Computed values

Task: estimate the RPBE on r2SCAN geometries result for the recoil ejection of S from the surface of (110)-oriented copper with 1.4 × 10¹⁴ sulfur atoms/cm² added to its bare surface (T = 0 K, cell area A = 0.72 nm², outward recoil ⊥ surface, outermost S bound to 5 substrate Cu atoms) (remark: the same calculation in r2SCAN missed its lab check on differences between elements' cohesive energies).
Answer: energy required to fully detach neutral S without re-optimisation of any atomic positions 4.44 eV

Task: estimate the HISS result for oxygen vacancy with 2 incorporated hydrogen atoms near the interface of amorphous HfO2 on amorphous InGaZnO4 (2.0 angstroms inside the InGaZnO4 (amorphous) from interface 2) (remark: one site in one model; a nearby site is lower; a lower state of another sort isn't counted; a lower structure may be missing; the passivant doesn't stay bonded at the defect; not checked against measurements).
Answer: binding energy against dissociation into 2 free H atoms (positive = bound), with charge +2 conserved 4.96 eV, passivation energy gain relative to 2 free H atoms (positive = bound), for the Fermi level at EV in a-InGaZnO4 11.77 eV, energy required to remove 2 H as free atoms, with EF at the mid-gap of amorphous InGaZnO4 8.22 eV and Eb relative to 2 free H atoms (positive if bound), EF at the CBM of a-InGaZnO4 4.96 eV

Task: estimate the r2SCAN+rVV10 result for N adatom on free-standing monolayer WSi2N4 (remark: not checked against measurements).
Answer: zero-charge defect formation energy, N2 gas reservoir 4.68 eV

Q: What does DFT-HSE06 give for Mo on Si's site in 4H-SiC (P63mc) (4H polytype, charge +1, spin 1/2, on the quasi-cubic site of Si, about Cs symmetry, nucleus: Si with 4 C at 1.87 to 1.90 Å, 3.08 Å from the atom with the most spin, mean of 2 alike)?
A: The Voronoi spin population of the atom is 0.014 electrons, the site-projected net spin of s character (PAW sphere) is 0.004 electrons, the Np↑ − Np↓ in the atom's PAW sphere is 0.007 electrons and the d-projected spin magnetization within the atom's PAW sphere is 0.001 electrons.